Computed values

ωB97M-V//ωB97X-D3(BJ) run on MoOCl₄ + Ga(CH₃)₃ → MoO(CH₃)Cl₃ + Ga(CH₃)₂Cl (gas-phase ligand exchange) finished: Eckart tunnelling factor κ at 100 °C for the highest TS = 1, Eckart tunnelling factor κ at 200 °C for the highest TS = 1, Eckart tunnelling factor κ at 300 °C for the highest TS = 1, Eckart tunnelling factor κ at 400 °C for the highest TS = 1
LAK on r2SCAN geometries run on amorphous In-Ga-Zn-O (In:Ga:Zn = 3:2:1), In atom (bonded to 6 O; 2.63 Å from the defect) at interstitial H (charge +1; as a hydroxyl; nearest metals Ga at 2.4 Å, In at 2.6 Å, Ga at 2.7 Å, Ga at 3.1 Å and Ga at 3.2 Å) (remark: such values missed their lab check, which had only other elements; a learned potential made the glass; includes a lasting rearrangement of the glass) finished: indium-115 quadrupolar coupling C_Q = 120 MHz
r2SCAN-D4/SMD//B3LYP-D4 with no outer waters and a literature proton hydration energy run on H⁺ dissociation from aqueous [TaO(H₃SiO₄)(OH)₃(H₂O)]⁻ to form [TaO(H₂SiO₄)(OH)₃(H₂O)]²⁻, ligand, in any protonation state: silicate (remark: the same calculation in ωB97M-V/SMD missed its lab check; the method's mean absolute error on like measurements is 4.0 log units) finished: pK_a at 25 °C = 13.5
DD-r2SCAN run on beta-Si₃N₄ [#176], Hᵢ–V_Si pair, net spin 1 μB at charge -2 and 0 μB at charge -3 (remark: one charge is never the lowest (negative U); such values missed their lab check) finished: classical (Franck-Condon) emission energy for radiative electron capture at charge -2 = 3.05 eV, vertical photoionization energy for electron emission from charge state -3 = 4.86 eV, vertical luminescence energy for valence-band hole capture, initial defect charge -3 = 2.09 eV, vertical absorption energy for exciting a valence band electron to the defect at charge -2 = 3.91 eV
r2SCAN ΔSCF run on amorphous In-Ga-Zn-O (In:Ga:Zn = 1:1:4), Zn atom (neighbours O at 1.92, 1.93, 1.97 and 1.99 Å; nearest metal Zn at 2.90 Å; 2.46 Å from the defect) at interstitial H (charge +1; as a hydroxyl; nearest metals Zn at 2.4 Å, Zn at 2.5 Å, Zn at 2.5 Å, Zn at 2.7 Å and In at 3.2 Å) (remark: not checked against measurements; a learned potential made the glass; without the cell's charged background, about 0.2 eV higher per unit of positive charge) finished: Zn 2p core-level shift (CLS) from the mean Zn binding energy in the pristine film = 0.10 eV
RPBE on r2SCAN geometries run on ZrSi2 [Cmcm], Sc on Si's site, the lowest of the inequivalent sites (remark: not checked against measurements) finished: Sc impurity formation energy, referenced to bulk Sc and bulk Si = 0.81 eV
HSE06 on r2SCAN geometries run on amorphous In-Ga-Zn-O (In:Ga:Zn = 1:2:1), O atom (bonded to 1 In and 3 Zn; 2.29 Å from the defect) at an O vacancy holding two H (charge +2; as one H on metal and a hydroxyl; the missing O was bonded to 2 Ga and 1 Zn; nearest metals Ga at 1.6 Å, Zn at 2.7 Å, Ga at 2.8 Å, Ga at 2.8 Å and Ga at 3.1 Å) (remark: such values missed their lab check; a learned potential made the glass) finished: nuclear quadrupole coupling constant C_Q of ¹⁷O = -2.77 MHz
ωB97M-V//ωB97X-D3(BJ) run on intermediate in the insertion AlCl₃(g) + GeH₂(g) → Al(GeH₂Cl)Cl₂(g), singlet, with both the old and the new bonds (remark: not checked against measurements) finished: enthalpy at 298 K with respect to the infinitely separated reactants = -112.7 kJ/mol
PBEsol on HSE06 geometries run on low quartz (SiO₂), Kᵢ–Ga_Si pair, charge +1, spin 1/2, about C1 symmetry, nucleus: Si with 4 O at 1.60 to 1.62 Å, 3.53 Å from the atom with the most spin (remark: HSE06, which gave the structure, may spread the hole too far) finished: local spin population from Voronoi analysis = 0.000 electrons
LC-ωPBE-D3(BJ)/SMD//B3LYP-D4 run on Si(OSiH₃)₂(CH₃)–OSiH₃ + H₃O⁺(aq) (Si–O acid hydrolysis, low-k OSG cluster model), 3 further explicit waters, etchant at 1 mol/L, an alternative to the lowest path found, associative path (remark: this method missed its lab check; probably too high, as the hydronium must stay beside the bond) finished: largest free energy barrier at 25 °C measured from the reactants or any preceding minimum = 98.0 kJ/mol
harmonic transition-state theory on optB88-vdW//rev-vdW-DF2 run on the reaction SiI3CH3* → SiI2CH3* + I* on Sc/Si-terminated ScSi(010) (axes c < a < b) (remark: the same calculation in rev-vdW-DF2 missed its lab check on barriers; it probably has a faster way to split; an earlier saddle may be higher; a reactant or product has no intact minimum) finished: 300 °C reverse rate constant per site at unit coverages, log10(k/s⁻¹) = -1.9
r2SCAN on HSE06 geometries run on wurtzite GaN [#186], F_N–B_Ga pair, charge +1, spin 1/2, about C1 symmetry, nucleus: Ga with 4 N at 1.93 to 1.96 Å, 3.15 Å from the atom with the most spin (remark: this charge is never the stable one) finished: nuclear quadrupole coupling constant (NQCC) of gallium-69 = 3.09 MHz, local spin population from Voronoi analysis = 0.011 electrons
LDA run on α-In₂Se₃-type In₂O₃ monolayer, in a form with sixfold metals and the middle anion centred (AbCaB), on the polar form's lattice (remark: not checked against measurements) finished: total energy minus that of the polar structure = -331.53 meV per 5-atom cell
r2SCAN-D4//rev-vdW-DF2 run on sublimation Al2(C4H11OSi)2(CH2SiMe3)4(s) → Al2(C4H11OSi)2(CH2SiMe3)4(g) (C4H11OSi has SMILES C[Si](C)(C)C[O-], CH2SiMe3 has SMILES C[Si](C)(C)[CH2-]), molecular crystal, space group P-1, 2 formula units per primitive cell, hypothetical packing copied from the Ga analogue (remark: the same calculation in rev-vdW-DF2 missed its lab check on differences between like compounds) finished: sublimation energy at 0 K without ZPE = 143.8 kJ/mol, ΔH_sub(298 K) = 140.4 kJ/mol, ΔE_disp (D4 part of the static sublimation energy) = 112.2 kJ/mol
PBEsol on rescaled r2SCAN geometries run on Os₂Al₃ [#139], free-standing wire, 0.63 nm across and running along [110],, 10 atoms per repeat, as Al6Os4 (remark: not checked against measurements) finished: per-atom excess energy E_exc vs. bulk (0 K) = 1.378 eV per atom, excess energy normalized by the nominal surface area at 0 K = 2.55 J m⁻²
LAK on r2SCAN geometries run on a-InZnO (In:Zn = 1:2), O atom (bonded to 2 In and 2 Zn; 2.59 Å from the defect) at an O vacancy holding one H (charge +1; as H on metal; the missing O was bonded to 2 In and 2 Zn; nearest metals Zn at 1.9 Å, In at 2.1 Å, In at 2.2 Å, Zn at 2.7 Å and Zn at 3.4 Å) (remark: such values missed their lab check; a learned potential made the glass; includes a lasting rearrangement of the glass) finished: nuclear quadrupole coupling constant C_Q of ¹⁷O = -1.93 MHz
r2SCAN on r2SCAN+rVV10 geometries run on clean (10-10)-oriented AlN surface, C atom (in C4H10Al; bonded to 3 H and C; C-C 1.55 Å) of reacted AlEt3 (split into C4H10Al (on Al and N) and C2H5 (on Al)), coverage 1.08 per nm² (remark: other products may be lower) finished: net Bader charge of the carbon atom in the ground state = -0.04 e, Bader charge of C with the core hole (hole charge included) = -1.11 e, number of electrons gained by the adsorbate on core-hole formation from Bader analysis, which overestimates the charge transfer = 0.14
ωB97M-V/SMD//B3LYP-D4 run on the aqueous cleavage of the Si-Si bond of SiH(SiH3)2-SiH3 (a cluster model of silicon) by F⁻, 4 further explicit waters, etchant at 1 mol/L, associative path (remark: this method missed its lab check; no saddle was found, so a constrained structure stands in for it) finished: relative Gibbs energy of TS2 (Si-Si cleavage, 25 °C, separated reactants = 0) = 102.2 kJ/mol, ΔG(isolated reactants → TS3) at 25 °C with the Si-O bond forming in TS3 = 104.8 kJ/mol
DD-RSH-CAM run on ordered inverse spinel SnZn2O4 [P4122, no. 91], rhenium-for-tin substitution finished: shortest Re–O bond length, q = 0 = 2.00 Å, Re off-site displacement, q = 0 = 0.03 Å
r²SCAN run on a-InZnO (In:Zn = 2:1), O atom (bonded to 3 In and 1 Zn; to 2 In and 1 Zn without the defect; 3.00 Å from the defect) at an O vacancy holding one H (charge -1; as H on metal; the missing O was bonded to 3 In; nearest metals In at 1.9 Å, In at 2.0 Å, In at 2.7 Å, Zn at 3.0 Å and Zn at 3.1 Å) (remark: such values missed their lab check; a learned potential made the glass; it may ionize in a larger cell; metals trap two of the electrons, and in HSE06 such forms are almost never as stable as charge +1) finished: nuclear quadrupole coupling constant C_Q of ¹⁷O = 3.23 MHz, electric-field-gradient (EFG) asymmetry η = 0.53
PBEsol on r2SCAN+rVV10 geometries run on zero-bias junction of w-Al₀.₈₆B₀.₁₄N(0001) with N-terminated TiN(111) on both sides, 8 cation planes thick, ordered alloy with zigzag chains of the rarer cation, rock-salt TiN strained to fit the film, single domain (remark: not checked against measurements; an electrode reconstructed; an interface reacted) finished: electric field across the film thickness (negative when opposing the polarisation) = -0.2 MV/cm
PBEsol at r2SCAN's lattice run on romarchite (SnO), N_O defect, charge -1, S4 but nearly D2d symmetry, local vibrational mode: the only one, 2-fold degenerate (remark: its lab check passed, but had no case like this) finished: harmonic wavenumber ν̃ = 545 cm-1
r²SCAN run on Si dangling bond (backed by two Si and one O) with added O near the interface of HfSiO4 on Si(001), 0.6 Å into the Si from interface 2, the lower (001) face of Si against HfSiO4 (remark: one site in one model; the site was built around H, so may be tight; a lower structure may be missing; the passivant also bonds to other atoms; includes a wider rearrangement of the stack; not checked against measurements) finished: passivation reaction energy ΔE_r (products minus reactants, O₂ molecules as the atom reservoir, E_F at mid-gap of Si) = -5.06 eV, energy of passivation by H₂O with release of H₂ (exothermic if negative), Fermi level at mid-gap of silicon = -2.57 eV
B2GP-PLYP-D3(BJ)//ωB97X-D3(BJ) run on the gas-phase dissociative electron attachment e⁻ + SbH(iPr)2 → SbH(iPr)⁻ + iPr (remark: not checked against measurements) finished: 0 K thermochemical threshold energy = 1.03 eV
r²SCAN run on Nb [Im-3m], (111) surface, 16.2 Å slab, relaxed in the 1×1 cell, cut between atomic planes 0.95 Å apart, for the outermost Nb atom (remark: r2SCAN probably overstates the clean faces' magnetism) finished: atomic displacement along the outward surface normal from the bulk-truncated position = -0.37 Å, magnitude of the lateral shift from the unrelaxed bulk position = 0.00 Å, QTAIM atomic charge = -0.15 e, closest Nb–Nb separation = 2.571 Å, on-site magnetic moment m = 0.36 Bohr magnetons
r2SCAN+rVV10 run on Au_3 cluster on TiN(111) with F at 100% of the next-layer N sites, lowest flat-lying form (remark: an idealized termination) finished: minimum Au-Au interatomic distance in the cluster = 2.53 Å, shortest distance to a surface F atom = 2.97 Å, q_B(cluster) = -0.40 e, Hirshfeld net spin population N↑ − N↓ of the cluster = 0.2 Bohr magnetons, adhesion energy from a single-point free-cluster reference at the supported geometry (positive if bound) = 1.04 eV
DD-PBE0 on HSE06 geometries run on wurtzite ZnO [P63mc], Ni on Zn's site, charge 0, spin 1, about Cs symmetry, nucleus: O with 4 Zn at 1.97 to 1.98 Å, 3.18 Å from the atom with the most spin (remark: rough, as it's sensitive to the k-mesh) finished: isotropic ¹⁷O hyperfine constant A_iso = -0.19 MHz, uniaxial hyperfine constant b of the oxygen-17 nucleus (A∥ = a + 2b) = -0.42 MHz
r2SCAN+rVV10 run on polar Pca2₁ ZrO₂ with cation-site La and anion-site H fractions of 3.12% and 1.56% respectively, stress-free, one quasi-random Zr31LaO63H cell (remark: not checked against measurements) finished: theoretical E_g (counting any defect levels) = 4.31 eV
G0W0@ωB97X-D3(BJ)//ωB97X-D3(BJ) run on gaseous ScCl3(NHMe2), name: trichloro(dimethylamine)scandium (remark: not checked against measurements) finished: negative of the energy of occupied level 7 relative to vacuum, counted from the highest, degenerate levels grouped = 14.8 eV, negative of the energy of occupied level 8 relative to vacuum, counted from the highest, degenerate levels grouped = 15.4 eV, negative of the energy of occupied level 9 relative to vacuum, counted from the highest, degenerate levels grouped = 16.8 eV, negative of the energy of occupied level 10 relative to vacuum, counted from the highest, degenerate levels grouped = 17.3 eV, negative of the energy of occupied level 11 relative to vacuum, counted from the highest, degenerate levels grouped = 18.6 eV, negative of the energy of occupied level 12 relative to vacuum, counted from the highest, degenerate levels grouped = 22.7 eV
LAK on r2SCAN geometries run on MgZnO₂:Hf (space group Pmc2₁) with Hf substituting 6.25% of Zn, [Hf_Zn] = 1.3×10²¹ cm⁻³, ordered alloy, periodic array of neutral dopants, at the undoped r2SCAN lattice, no spin-orbit coupling (remark: not checked against measurements; the conduction band edge is ill-defined) finished: shift with doping of the lowest-lying state of the split conduction band minimum (CBM) = -0.448 eV, spectral weight (split conduction band edge, lowest level) = 67 %, change in energy on doping of the second-lowest level arising from the conduction band edge splitting = 0.970 eV, spectral weight carried by the second-lowest level arising from the conduction-band-edge splitting = 28 %
harmonic transition-state theory on rev-vdW-DF2 run on reaction Rh(CH3C(O)CHC(CH2)O)(cod)* → Rh(cod)* + CH3C(O)CHC(CH2)O* on Rh(100), cod: 1,5-cyclooctadiene (remark: this method missed its lab check on barriers; a bond is so stretched that an adsorbate may be little more than its pieces; the saddle has no imaginary mode on a rigid slab; the barrier may be too low, as DFT didn't follow the whole path) finished: log10 of the forward rate constant in s⁻¹ at 200 °C = 8.1, log10 of the forward rate constant in s⁻¹ at 300 °C = 8.9, log10 of the forward rate constant in s⁻¹ at 400 °C = 9.4
HISS run on V_Ga near the SiO₂/GaN(1-100) interface, 6.2 Å into the GaN from interface 2, at a site bonded to 4 N (remark: one site in one model; a metastable level in HSE06; the defect moves or rebonds away from this site; a broken-symmetry spin state; the same calculation in HSE06 missed its lab check) finished: thermodynamic charge transition level ε(+2/+1) referenced to the GaN valence band maximum = 0.68 eV